| Crystal | Symmetry | Functional | L* value | Color coordinate a* | b* | Chroma in the CIE L*a*b* colour space |
|---|---|---|---|---|---|---|
| Y4Ag3 | I4/mmm | r2SCAN | 74 | 2 | -4 | 4 |